bilayer of boron phosphide on WSSe (Se-W-S from the bottom) in AbA Bc stacking, registry given bottom first, anions in caps, strained to a shared lattice constant a | rev-vdW-DF2 (remark: not checked against measurements) | E_v vs. top-surface vacuum level: -5.357 eV | CBM energy referenced to the top-surface vacuum level: -4.491 eV
a parallel bilayer of GaSe-type InS on ZrSe2 in AbC AbbA stacking, sites lettered from the bottom, anions in capitals, strained to a common lattice | r2SCAN+rVV10 (remark: not checked against measurements) | vacuum-aligned VBM at Γ (upper-side vacuum): -6.090 eV | fraction of the VBM state localized on layer 1 from the bottom: 100 % | fraction of the VBM state localized on layer 2 from the bottom: 0.00 % | conduction band edge at M with respect to the vacuum level above the slab: -5.158 eV | fraction of the CBM state localized on layer 1 from the bottom: 99 % | fraction of the CBM state localized on layer 2 from the bottom: 1 %
bilayer of MoSiGeN4 (N-Si-N-Mo-N-Ge-N from the bottom) on WSi2N4 in AbBcBbA CbBaBbC stacking, registry given bottom first, anions in caps, strained to a shared lattice constant a | rev-vdW-DF2 with spin-orbit coupling (remark: not checked against measurements) | vacuum-aligned VBM at Γ (upper-side vacuum): -5.860 eV | fraction of the VBM state localized on layer 1 from the bottom: 96 % | fraction of the VBM state localized on layer 2 from the bottom: 4 % | vacuum-aligned CBM at K (top-side vacuum reference): -4.526 eV | fraction of the CBM state localized on layer 1 from the bottom: 0.00 % | fraction of the CBM state localized on layer 2 from the bottom: 100 %
parallel-stacked bilayer GaSe in the AbbA BccB configuration, at 2 GPa vertical pressure, sites listed from the bottom up, capitals for anions | rev-vdW-DF2 with spin-orbit coupling (remark: not checked against measurements) | valence-band maximum (VBM) energy referenced to the upper vacuum level, at a fraction 0.14 of the path from Γ to K: -5.526 eV | fraction of the VBM state localized on layer 1 from the bottom: 49 % | fraction of the VBM state localized on layer 2 from the bottom: 51 % | E_CBM at Γ w.r.t. the vacuum above the top surface: -4.313 eV | fraction of the CBM state localized on layer 1 from the bottom: 50 % | fraction of the CBM state localized on layer 2 from the bottom: 50 %
bilayer GeI2 with parallel AbC AbC stacking, atomic planes listed from the bottom, A/B/C for anions and a/b/c for cations | r2SCAN+rVV10 (remark: not checked against measurements) | valence-band maximum (VBM) energy referenced to the upper vacuum level, at a fraction 0.24 of the path from Γ to K: -5.970 eV | fraction of the VBM state localized on layer 1 from the bottom: 50 % | fraction of the VBM state localized on layer 2 from the bottom: 50 % | E_CBM at Γ w.r.t. the vacuum above the top surface: -3.653 eV | fraction of the CBM state localized on layer 1 from the bottom: 50 % | fraction of the CBM state localized on layer 2 from the bottom: 50 %
MgCl2 (top)/PtSe2 (bottom) bilayer with antiparallel alignment and AbC BaC stacking, registry given bottom first, anions in caps, strained to a shared lattice constant a | HSE06 on r2SCAN+rVV10 geometries (remark: not checked against measurements) | vacuum-aligned VBM at Γ (upper-side vacuum): -5.899 eV | fraction of the VBM state localized on layer 1 from the bottom: 100 % | fraction of the VBM state localized on layer 2 from the bottom: 0.00 % | lowest conduction-band energy referred to the vacuum above (at 0.44 of the way from the zone centre to M): -3.996 eV | fraction of the CBM state localized on layer 1 from the bottom: 99 % | fraction of the CBM state localized on layer 2 from the bottom: 1 %
a bilayer of α-In2Se3-type Al2Te3 (fourfold side down) in AbBcA CbBaC stacking, sites lettered from the bottom, anions in capitals | rev-vdW-DF2 (remark: not checked against measurements; rough, as the gap is nearly or fully closed) | E_v vs. top-surface vacuum level: -5.702 eV | CBM energy referenced to the top-surface vacuum level: -5.684 eV
AbC/AbC-stacked HfSSe over SnS2 (Se, Hf and S planes from the bottom up), registry given bottom first, anions in caps, strained to a shared lattice constant a | HSE06 on r2SCAN+rVV10 geometries (remark: not checked against measurements) | vacuum-aligned VBM at Γ (upper-side vacuum): -6.313 eV | fraction of the VBM state localized on layer 1 from the bottom: 0.00 % | fraction of the VBM state localized on layer 2 from the bottom: 100 % | conduction band edge at M with respect to the vacuum level above the slab: -4.986 eV | fraction of the CBM state localized on layer 1 from the bottom: 55 % | fraction of the CBM state localized on layer 2 from the bottom: 45 %